Calculated properties

formula  symmetry  case  theory  remark  γ$_{surf}$ [J/m^2]
Mg$_2$SbN$_3$  Imm2, no. 44  (100) slab  r2SCAN  -  1.50
platinum tin boride Pt$_6$Sn$_2$B  Fm$\bar{3}$m, no. 225  (210) slab  r2SCAN  perhaps lowered by a distortion  0.72
cadmium telluride CdTe  Pa$\bar{3}$, no. 205  (111) slab  r²SCAN+rVV10  -  0.39
MgTa3N4  P-3m1  (01-11) surface  r2SCAN  -  1.84
Ga$_7$AlSb$_4$As$_4$  P$\bar{4}$2m, no. 111  (103) slab  r²SCAN+rVV10  -  0.85
cadmium zinc oxide CdZnO$_2$  Pmc2$_1$, no. 26  (100) slab  r2SCAN  -  0.94
Lu$_2$Hg$_9$Ge$_4$F$_{24}$  P$\bar{1}$, no. 2  (001) slab  r²SCAN+D4  -  0.26
Ta-Re compound Ta$_3$Re  Immm, no. 71  (103) slab  r2SCAN  -  3.28
GaAlGeSiAs$_2$  P6$_3$mc, no. 186  (21$\bar{3}$0) slab  r²SCAN+rVV10  -  1.12
Zn$_5$Ga$_{12}$O$_2$N$_{14}$  Imm2, no. 44  (010) slab  r2SCAN  may be polar  1.02
Cs-Zn-Pb compound Cs$_2$ZnPb  Cmcm, no. 63  (110) slab  r2SCAN  -  0.22
strontium gallium nitride Sr$_3$Ga$_3$N$_5$  P$\bar{1}$, no. 2  ($\bar{1}$11) slab  r2SCAN  -  0.98
InTe  Pm-3m  (100) surface  r²SCAN+rVV10  perhaps lowered by a distortion  0.20
tetragonal Na$_3$PS$_4$  P$\bar{4}$2$_1$c, no. 114  (100) slab  r²SCAN+rVV10  -  0.42
TaMn  Pm-3m  (210) surface, no spin  PBEsol  -  3.63
GeSi$_7$C$_8$  P6$_3$mc, no. 186  (21$\bar{3}$0) slab  r2SCAN  may be polar  3.05
GaSbTe  Pnma, no. 62  (001) slab  r²SCAN+rVV10  -  0.43
lanthanum iodide LaI$_2$  I4/mmm, no. 139  (001) slab  r²SCAN+rVV10  -  0.14
TlPb$_2$LaSnSe$_4$S  P6$_3$mc, no. 186  (21$\bar{3}$0) slab  r2SCAN  -  0.42
Nb-W compound NbW$_2$  I4/mmm, no. 139  (110) slab  r2SCAN  -  3.13
LaYTi$_2$O$_5$S$_2$  I4mm, no. 107  (101) slab  r2SCAN  -  1.00
cadmium zinc antimonide CdZnSb$_4$  P4$_1$, no. 76  (110) slab  r2SCAN  -  0.46
CsMnGaF7  C2  (110) surface  r2SCAN  may be polar  0.41
beryllium hydride BeH$_2$  I$\bar{4}$2d, no. 122  (101) slab  r2SCAN  may be polar  1.59